Calculated properties

| Formula | Symmetry | Case | Theory | Remark | Result |
|---|---|---|---|---|---|
| Pt7Al | Fm-3m | - | BEEF-vdW | - | DOS near EF (about ±0.4 eV) 1.049 states/eV per atom |
| Mg5Rh4In | P4/mmm, tetragonal | - | r2SCAN+rVV10 | - | DOS near EF (about ±0.4 eV) 0.464 states/eV per atom |
| Sc4Pt3Ga | R-3m, rhombohedral | - | HSEsol | - | DOS near EF (about ±0.4 eV) 0.432 states/eV per atom |
| Hf3Au5 | P4/mmm, tetragonal | neutral Au vacancy (site 2 of 3), 32-atom supercell | r2SCAN+SOC | - | DOS near EF (about ±0.4 eV) 0.491 states/eV per atom |
| Pd2In3 | P-3m1, trigonal | Ta atom occupying a Pd lattice site, 1/12 substitution | LDA | - | DOS near EF (about ±0.4 eV) 0.387 states/eV per atom |
| V3Ta2NbC6 | P4mm | - | PBEsol | - | DOS near EF (about ±0.4 eV) 0.473 states/eV per atom |
| K4PtP2 | R-3m, rhombohedral | - | r2SCAN+SOC | - | DOS near EF (about ±0.4 eV) 0.628 states/eV per atom |
| ScRhPt2 | P4/mmm, tetragonal | - | WC | - | DOS near EF (about ±0.4 eV) 0.811 states/eV per atom |
| TaNbRu5Co | P4/mmm, tetragonal | Pt atom occupying a Co lattice site, 1/4 substitution | r2SCAN | - | DOS near EF (about ±0.4 eV) 1.020 states/eV per atom |
| Ta10Ga6C | P-31m, trigonal | Ge atom occupying a Ga lattice site, 1/12 substitution | r2SCAN | - | DOS near EF (about ±0.4 eV) 0.399 states/eV per atom |
| ZrNb2N3 | P-6m2, hexagonal | neutral Nb on the Zr site, 48-atom supercell | PBEsol | - | DOS near EF (about ±0.4 eV) 0.301 states/eV per atom |
| A15 Nb3Si | Pm-3n | Mn substituting for Si, 12.5% Mn | HSE06 | - | DOS near EF (about ±0.4 eV) 0.758 states/eV per atom |
| Pt2Se3 | C2/m, monoclinic | neutral Se self-interstitial, 30-atom supercell | HSE06+D3(BJ) | - | DOS near EF (about ±0.4 eV) 0.187 states/eV per atom |
| GaB4P5 | R3m | neutral Ga interstitial, 40-atom cell | r2SCAN | doubtful: the average over energy may be far from the value at the Fermi level itself, and can even change the other way | DOS near EF (about ±0.4 eV) 0.070 states/eV per atom |
| Mg2Rh3Si | Cmmm, orthorhombic | - | PBEsol | - | DOS near EF (about ±0.4 eV) 0.248 states/eV per atom |
| 2H-NbS2 | P6_3/mmc, hexagonal | Ce atom occupying a Nb lattice site, Ce doping level: 5.56% | rev-vdW-DF2 | doubtful: a reported test of magnetic order or of stability may not show what is said of it | DOS near EF (about ±0.4 eV) 0.706 states/eV per atom |
| MgAuIn | F-43m, cubic | Cd atom occupying an In lattice site, 1/16 substitution | OFR2 | doubtful | DOS near EF (about ±0.4 eV) 0.433 states/eV per atom |
| TiVSn2S8 | P2/m | - | LDA | - | DOS near EF (about ±0.4 eV) 0.401 states/eV per atom; spin polarisation in the vicinity of the Fermi level 40.06 %; maximum spin magnetic moment on a single atom 0.938 Bohr magnetons |
| Ru7Rh2Ni | P3m1 | Co substituting for Ru (site 5 of 7), 3.57% Co | r2SCAN | - | DOS near EF (about ±0.4 eV) 1.027 states/eV per atom |
| Ba2ZnAl | R3m, rhombohedral | Ge atom occupying an Al lattice site, 1/7 substitution | PBEsol | - | DOS near EF (about ±0.4 eV) 1.072 states/eV per atom |
| PuNi5 | P6/mmm, hexagonal | Co atom occupying a Ni lattice site (6-fold site), 1/30 substitution | SOGGA | doubtful | DOS near EF (about ±0.4 eV) 1.895 states/eV per atom; spin polarisation in the vicinity of the Fermi level 71.18 %; total magnetic moment per cell 17.11 Bohr magnetons; maximum spin magnetic moment on a single atom 4.784 Bohr magnetons |
| ordered Ta1.25Nb0.75C | Cm, monoclinic | neutral C vacancy (next to 3 Nb and 3 Ta), 36-atom supercell | r2SCAN | - | DOS near EF (about ±0.4 eV) 0.382 states/eV per atom |
| ScZrCoZn | F-43m, cubic | Hf atom occupying a Sc lattice site, 1/8 substitution | PBEsol | - | DOS near EF (about ±0.4 eV) 0.827 states/eV per atom; spin polarisation in the vicinity of the Fermi level 0.97 %; total magnetic moment per cell 0.356 Bohr magnetons; maximum spin magnetic moment on a single atom 0.500 Bohr magnetons |
| V12NiSi3 | Pmmm | - | LDA | - | DOS near EF (about ±0.4 eV) 1.196 states/eV per atom |